4H-SiC (P63mc), Si on C's site next to interstitial O, in its lowest form at each charge | HSE06 (remark: its two charges lie on unlike sites or axes; not checked against measurements) | transition level ε(0/2−) measured from the VBM: 2.79 eV | d(E_T − E_V)/dp, 0/-2 level: 5 meV/GPa | linear pressure coefficient of E_CBM − ε(0/-2): -3 meV/GPa